Calculated properties

formula	space group	method	result
Hf₄TiRh₃	Pmmm, orthorhombic	r²SCAN	electronic density of states N(E_F) with SO coupling 0.66 per eV per atom; E_coh with spin-orbit coupling 6.24 eV atom⁻¹
HfTaMn	Imma, orthorhombic	r²SCAN	electronic density of states N(E_F) with SO coupling 0.77 per eV per atom; E_coh with spin-orbit coupling 5.66 eV atom⁻¹
Zr₂TiTe₄	C2/m, monoclinic	r²SCAN+rVV10	electronic density of states N(E_F) with SO coupling 0.51 per eV per atom
Sr₂UPuN₄	P2/m, monoclinic	r²SCAN	electronic density of states N(E_F) with SO coupling 0.26 per eV per atom
MnPt₂Zn₆	C2/m, monoclinic	r²SCAN	electronic density of states N(E_F) with SO coupling 0.27 per eV per atom; E_coh with spin-orbit coupling 2.83 eV atom⁻¹
K₃Ce₃PuSe₈	R3̄m, rhombohedral	r²SCAN+rVV10	electronic density of states N(E_F) with SO coupling 1.09 per eV per atom
BaPtZn₂Ga	Imm2, orthorhombic	r²SCAN	electronic density of states N(E_F) with SO coupling 0.44 per eV per atom
CuAuZn3	Cmcm	r²SCAN	electronic density of states N(E_F) with SO coupling 0.23 per eV per atom